DFT results

Y4MgAgZn2 (R-3m) was studied in DFT (r2SCAN), where its CIELAB lightness L* equals 76, its a* equals -1, its CIELAB yellow-blue coordinate b* equals 3 and its CIELAB chroma C* equals 3. Ga$_5$CoHf (P4/mmm) was studied in DFT (r2SCAN), where its CIELAB lightness L* equals 75, its a* equals 4, its CIELAB yellow-blue coordinate b* equals -3 and its CIELAB chroma C* equals 5. Ti$_2$Zr$_2$N$_3$ (C2/m) was studied in DFT (r2SCAN), where its CIELAB lightness L* equals 78, its a* equals -2, its CIELAB yellow-blue coordinate b* equals -1 and its CIELAB chroma C* equals 2. Pd2Au3Zn4 (C2/m) was studied in DFT (r2SCAN), where its CIELAB lightness L* equals 88, its a* equals -3, its CIELAB yellow-blue coordinate b* equals 26 and its CIELAB chroma C* equals 26.